First-principles data

formula, symmetry, case, functional, result
Na2PbCdCl6, R3, +1% strain applied along the [1-100] axis, HSE06, calculated smallest direct gap 4.805 eV
Mg3Zn2S5, C2/m, -, PBEsol, formation energy from the elements -1.11 eV atom⁻¹